Task: estimate the r²SCAN+rVV10 result for NaYIn2Br6 in R3, No. 146.
Answer: in-plane electron effective mass m*ab 1.6 m₀ and effective electron mass in the c direction 0.66 m₀

Q: What does r²SCAN+rVV10 give for Ca2AuSb in Amm2, No. 38?
A: The D(EF) is 0.31 per eV per atom.

Task: estimate the DFT-r2SCAN result for BaMgAu2Al2 in P-3m1.
Answer: minimum Au–Al interatomic distance 2.60 Å, minimum Mg–Al interatomic distance 2.94 Å and minimum Ba–Au interatomic distance 3.65 Å

Task: estimate the DFT-r2SCAN result for MnCu5 in Cmmm, No. 65.
Answer: Im ε_inter at ħω = 0.5 eV 45, Im ε_inter at ħω = 0.75 eV 22, Im ε_inter at ħω = 1 eV 12, Im ε_inter at ħω = 1.25 eV 10, Im ε_inter at ħω = 1.5 eV 11 and Im ε_inter at ħω = 2 eV 11

Task: estimate the r²SCAN+SOC result for CsRbSn2Bi2 in P3m1, No. 156.
Answer: spin-orbit-induced spin splitting in the valence band 160 meV, conduction-band spin splitting Δc 15 meV and conduction-band spin-splitting coefficient α 0.18 eV Å

Q: What does r²SCAN shifted to the HSE06 gap give for NaCd2Zn2P3 in R-3m, No. 166?
A: The no(589 nm) is 3.73 and the refractive index n in the crystallographic c direction at λ = 589 nm is 3.58.

Q: What does DFT-r2SCAN give for LaYRu in P21/c, No. 14?
A: The Im ε_inter at ħω = 0.5 eV is 55, the Im ε_inter at ħω = 0.75 eV is 42, the Im ε_inter at ħω = 1 eV is 34, the Im ε_inter at ħω = 1.25 eV is 25, the Im ε_inter at ħω = 1.5 eV is 21 and the Im ε_inter at ħω = 2 eV is 19.

Q: What does DFT-r2SCAN give for SrMg4Pd2 in P42/mnm, No. 136?
A: The plasma energy is 5.14 eV, the Fermi velocity vF (rms) is 6.90 ×10⁵ m/s, the ρλ is 14.0 ×10⁻¹⁶ Ω m², the minimum plasma energy ħω_p is 4.86 eV, the maximum plasma energy ħω_p is 5.67 eV and the resistivity × MFP along the best axis is 11.8 ×10⁻¹⁶ Ω m².

Q: What does r²SCAN+rVV10 give for BaMg2As2 in I4/mmm, No. 139?
A: The energy separation ΔE to the next valence band is 0.49 eV.

Task: estimate the DFT-r2SCAN result for GdCoSi2 in Cmcm, No. 63 (remark: metallic, and in good metals electrons carry most of the heat).
Answer: Pugh ratio (K/G) 1.91, compressional wave velocity 5.62 km s⁻¹, sound velocity vT (shear mode) 3.12 km s⁻¹, average elastic wave velocity vm 3.47 km s⁻¹, Debye temperature TD 408 K and glass limit of κ_lat 1.0 W m-1 K-1

Task: estimate the r²SCAN+rVV10 result for ordered Zr0.25Ti0.75Se2 in R-3m, No. 166.
Answer: reflectance at 450 nm 26 %, reflectance at 550 nm 32 %, reflectance at 633 nm 47 % and reflectance at 650 nm 50 %

Task: estimate the DFT-r2SCAN result for Mn3Fe in Amm2, No. 38.
Answer: volume per atom 13.3 A^3/atom